Simulation summary

Task: estimate the r2SCAN result for ZnInON (space group Pmc21).
Answer: density-of-states mass of conduction electrons 0.087 mₑ, effective DOS Nc (T = 300 K) 6.4e+17 cm^-3, energy offset of the second conduction band from the first 3.58 eV, hole effective mass 1.7 mₑ, effective hole mass for density of states calculations 3.5 mₑ and VB effective density of states at 300 K 1.6e+20 cm^-3